First-principles data

formula	symmetry	functional	electronic mean free path ℓ at T = 300 K calculated with r²SCAN [nm]
TiV4B4P3	P-6m2	phonons alone in r²SCAN, at 300 K	10.4